Calculations on a C atom (in a molecule with no bond to the surface; bonded to 3 H and N; one of 3 alike) of intact adsorbed AlH3(NMe3) on OH-terminated α-cristobalite SiO2(101) bearing 4.9 single Si–OH groups per square nanometer (areal coverage of 0.61 per square nanometer) with r2SCAN ΔSCF on r2SCAN+rVV10 geometries (remark: not checked against measurements) yield a core-level C 1s binding-energy shift (relative to C bonded to 3 H and N in gaseous AlH3(NMe3)) of -0.03 eV, an initial-state part of the C 1s shift (relative to C bonded to 3 H and N in gaseous AlH3(NMe3)) of 0.58 eV and a final-state (screening) part of the C 1s shift (relative to C bonded to 3 H and N in gaseous AlH3(NMe3)) of -0.61 eV.
Calculations on H_i-Va_C in cubic C [Fd-3m, cubic] (charge -3, atom: C with 1 H at 1.11 Å and 3 C at 1.51 Å, 1.1 Å from the defect) with r2SCAN ΔSCF (remark: such values missed their lab check; one k-point can split like atoms by about 0.3 eV; it made C-H's shift too negative) yield a core-level C 1s binding-energy shift (relative to the perfect crystal) of -4.11 eV.
Calculations on a C atom (in CH3; bonded to 3 H, and to Pt of the surface) of the adsorbed product of the step AlMe2(OiPr) → AlMe(OiPr)* + Me* on bare Pt(111) surface (areal coverage of 0.94 per square nanometer) with r2SCAN ΔSCF on r2SCAN+rVV10 geometries (remark: not checked against measurements; the program warned about the relaxation's electronic state; the product may have lower forms) yield a core-level C 1s binding-energy shift (relative to C bonded to 3 H and Al in gaseous AlMe2(OiPr), after adding the adsorbate-free surface's work function) of -0.92 eV, an initial-state part of the C 1s shift (relative to C bonded to 3 H and Al in gaseous AlMe2(OiPr), after adding the adsorbate-free surface's work function) of 2.11 eV and a final-state (screening) part of the C 1s shift (relative to C bonded to 3 H and Al in gaseous AlMe2(OiPr), after adding the adsorbate-free surface's work function) of -3.03 eV.
With r2SCAN ΔSCF on r2SCAN+rVV10 geometries, we obtain for a C atom (in C4H10Al; bonded to 3 H and C; 1.5 Å above the adsorbate-free surface's top heavy atom) of reacted AlEt3 (split into C4H10Al (on O) and C2H5 (on Zn)) on hydroxylated wurtzite ZnO(0001), with 5.6 bridging OH per nm² (coverage 0.92 per nm²) (remark: not checked against measurements; the slab has an unscreened polarization field; other products may be lower) a core-level C 1s binding-energy shift (relative to C bonded to 3 H and C in gaseous AlEt3) of -2.22 eV, an initial-state part of the C 1s shift (relative to C bonded to 3 H and C in gaseous AlEt3) of -0.76 eV and a final-state (screening) part of the C 1s shift (relative to C bonded to 3 H and C in gaseous AlEt3) of -1.46 eV.
Calculations on a C atom (bonded to 3 H and C; one of 8 alike) of intact adsorbed Hf(NEt2)4 on Ru(0001)-p(2×2)-O (θ = 1/4, hcp sites) (areal coverage of 0.57 per square nanometer) with PBEsol ΔSCF on r2SCAN+rVV10 geometries (remark: not checked against measurements; the hole is probably overscreened in this small cell; a charge-transfer final state, so the main line may lie higher) yield a core-level C 1s binding-energy shift (relative to C bonded to 3 H and C in gaseous Hf(NEt2)4, after adding the adsorbate-free surface's work function) of 0.36 eV.
Calculations on a C atom (bonded to H and 2 C) of intact adsorbed acetylacetone (enol) on hydroxylated α-Al2O3(1-102), with 4.1 terminal OH and 4.1 bridging OH per nm² (coverage 0.82 per nm²) with r2SCAN ΔSCF on r2SCAN+rVV10 geometries (remark: not checked against measurements; at best metastable, as a reacted form is lower) yield a core-level C 1s binding-energy shift (relative to C bonded to H and 2 C in gaseous Hacac) of -0.30 eV, an initial-state part of the C 1s shift (relative to C bonded to H and 2 C in gaseous Hacac) of 0.64 eV and a final-state (screening) part of the C 1s shift (relative to C bonded to H and 2 C in gaseous Hacac) of -0.94 eV.
With PBEsol ΔSCF on r2SCAN+rVV10 geometries, we obtain for a C atom (in a molecule with no bond to the surface; bonded to 2 H, C and Ru; one of 2 alike) of intact adsorbed (2,4-dimethylpentadienyl)(ethylcyclopentadienyl)ruthenium on β-Si3N4(0001) (6.0 NH2/nm², 6.0 NH/nm²) (areal coverage of 0.67 per square nanometer) (remark: not checked against measurements) a core-level C 1s binding-energy shift (relative to C bonded to 2 H, C and Ru in gaseous Ru(EtCp)(dmpd)) of -0.72 eV.
Calculations on a C atom (bonded to 3 H and O) of intact adsorbed SiMe3(OMe) on clean Ge(100)-p(2×2) with buckled dimers (areal coverage of 0.78 per square nanometer) with r2SCAN ΔSCF on r2SCAN+rVV10 geometries (remark: not checked against measurements) yield a core-level C 1s binding-energy shift (relative to C bonded to 3 H and O in gaseous SiMe3(OMe)) of -0.62 eV, an initial-state part of the C 1s shift (relative to C bonded to 3 H and O in gaseous SiMe3(OMe)) of 1.46 eV and a final-state (screening) part of the C 1s shift (relative to C bonded to 3 H and O in gaseous SiMe3(OMe)) of -2.08 eV.